First-principles data

Task: estimate the r2SCAN result for As1 Ho1 Pd1 (Pnma, orthorhombic).
Answer: shortest Pd–As distance 2.60 angstrom and shortest Ho–As distance 2.89 angstrom

Q: What does r2SCAN+U+rVV10 shifted to the HSE06 gap give for Cl6 Cr1 Tm1 (C2, monoclinic)?
A: The refractive index at 589 nm for light polarized nearly perpendicular to the ab plane is 1.86, the real part of the refractive index at 589 nm with the electric field 3° off the a axis is 1.90 and the refractive index nb at 589 nm is 1.90.

Q: What does r2SCAN+rVV10 give for In2 Se1 (I4_1/amd, tetragonal)?
A: The density of states at the Fermi energy is 0.22 per eV per atom.

Task: estimate the r2SCAN result for Ga2 O4 Sn1 (Ama2, orthorhombic).
Answer: electron effective mass me* along the c direction 0.88 m0, b-axis electron effective mass 0.90 m0 and conduction-band effective mass along a 1.1 m0

Task: estimate the r2SCAN result for As3 Sc4 Te1 (P6_3/mmc, hexagonal).
Answer: shortest Sc–As distance 2.67 angstrom and shortest Sc–Te distance 2.98 angstrom

Task: estimate the r2SCAN result for In1 La1 Y6 (P4/mmm, tetragonal).
Answer: La atomic magnetic moment μ(La) -0.05 Bohr magnetons and In atomic magnetic moment μ(In) -0.04 Bohr magnetons

Q: What does r2SCAN give for RaPtTeO6 (P312)?
A: The volume is 16.1 Å3/atom.

Task: estimate the r2SCAN+rVV10 result for C2H6SeSCl2 (P2_1, monoclinic).
Answer: n(Cl 3p) per atom summed over filled states 5.4 and occupied Cl 3p band centre relative to the VBM -1.87 eV